Computed values

Ti5Mo [Cmmm] was studied in PET-OMat-S (machine-learned potential), where its formation energy from the elements equals -0.02 eV/atom. HfZnNiAl [P63mc] was studied in DFT-r2SCAN, where its formation energy from the elements equals -0.48 eV/atom. Hf2N2Se [P-3m1] was studied in DFT-PBEsol, where its formation energy from the elements equals -1.80 eV/atom. Within DFT-r2SCAN, tetragonal lanthanum vanadate is found to have a formation energy from the elements of -3.33 eV/atom. Ba4RhAsBrCl [P2/m] was studied in DFT-PBEsol, where its formation energy from the elements equals -1.37 eV/atom. LiHfNO [Pmmn] was studied in DFT (LDA) (remark: doubtful: it includes the strain energy of another functional's geometry), where its formation energy from the elements equals -2.53 eV/atom. ZrWS2Te2 [P3m1] was studied in DFT-HSE06 (remark: doubtful: it includes the strain energy of another functional's geometry), where its formation energy from the elements equals -0.75 eV/atom. Within DFT-PBEsol, YSO [Cmce] is found to have a formation energy from the elements of -2.73 eV/atom. GaAl3N3Sb [Cm] was studied in r²SCAN+SOC, where its formation energy from the elements equals -0.58 eV/atom. Within rMS-RPBEl, LiCuGa2Se2S2 [C2] (remark: doubtful: it includes the strain energy of another functional's geometry) is found to have a formation energy from the elements of -0.67 eV/atom. TaSi2C3 [P63mc] was studied in DFT (LDA), where its formation energy from the elements equals 0.00 eV/atom. Bi2VO5 [Cmc21] was studied in DFT-PBEsol, where its formation energy from the elements equals -1.71 eV/atom.